DFT results

crystal; symmetry; method; result; measured
CuGeAsTe; Pca21, orthorhombic; r2SCAN+rVV10; "mean linear thermal expansion at 300 K in the full quasi-harmonic approximation by r2SCAN 9.6 10⁻⁶/K; share of the positive part of the expansion at 300 K that modes with a negative Grüneisen parameter cancel, by r2SCAN 5 %; lowest thermal expansion in any direction at 300 K by r2SCAN 5.6 10⁻⁶/K; highest thermal expansion in any direction at 300 K by r2SCAN 11.5 10⁻⁶/K; thermal expansion along the least expanding axis at 300 K by r2SCAN with dispersion forces 5.6 10⁻⁶/K"; -
Sb4Te3; R-3m; r2SCAN+rVV10; "mean linear thermal expansion at 300 K in the full quasi-harmonic approximation by r2SCAN 19.3 10⁻⁶/K; share of the positive part of the expansion at 300 K that modes with a negative Grüneisen parameter cancel, by r2SCAN with dispersion forces 0.00 %"; -
zincochromite (ZnCr2O4); -; r2SCAN; "mean linear thermal expansion at 300 K in the full quasi-harmonic approximation by r2SCAN 4.9 10⁻⁶/K; share of the positive part of the expansion at 300 K that modes with a negative Grüneisen parameter cancel, by r2SCAN 3 %; thermoelastic relaxation strength at 300 K by r2SCAN 4.22 parts per thousand"; linear thermal expansion coefficient = 7.1 10⁻⁶/K (spinel, listed for 800 °C)
CuAlTeSe; Cc; r2SCAN+rVV10; "mean linear thermal expansion at 300 K in the full quasi-harmonic approximation by r2SCAN 8.7 10⁻⁶/K; share of the positive part of the expansion at 300 K that modes with a negative Grüneisen parameter cancel, by r2SCAN 10 %"; -
GaCr4Te8; F-43m, cubic; r2SCAN; "mean linear thermal expansion at 300 K in the full quasi-harmonic approximation by r2SCAN 13.0 10⁻⁶/K; share of the positive part of the expansion at 300 K that modes with a negative Grüneisen parameter cancel, by r2SCAN 0.00 %"; -
Sc2Cu17; P63/mmc; r2SCAN; "mean linear thermal expansion at 300 K in the full quasi-harmonic approximation by r2SCAN 16.2 10⁻⁶/K; share of the positive part of the expansion at 300 K that modes with a negative Grüneisen parameter cancel, by r2SCAN 0.00 %"; -
CuZn2AlS4; I-4; r2SCAN; "mean linear thermal expansion at 300 K in the full quasi-harmonic approximation by r2SCAN 7.9 10⁻⁶/K; share of the positive part of the expansion at 300 K that modes with a negative Grüneisen parameter cancel, by r2SCAN 2 %"; -
Y2NiZn; Amm2, orthorhombic; r2SCAN; "mean linear thermal expansion at 300 K in the full quasi-harmonic approximation by r2SCAN 12.6 10⁻⁶/K; share of the positive part of the expansion at 300 K that modes with a negative Grüneisen parameter cancel, by r2SCAN 0.00 %"; -
Bi3Sb; R3m, rhombohedral; r2SCAN+rVV10; "mean linear thermal expansion at 300 K in the full quasi-harmonic approximation by r2SCAN 13.5 10⁻⁶/K; share of the positive part of the expansion at 300 K that modes with a negative Grüneisen parameter cancel, by r2SCAN with dispersion forces 3 %"; -